MnRhAs (P-62m); DFT (r2SCAN); interband ε_2 at 0.5 eV 30; interband ε_2 at 0.75 eV 50; interband ε_2 at 1 eV 38; interband ε_2 at 1.25 eV 23; interband ε_2 at 1.5 eV 21; interband ε_2 at 2 eV 17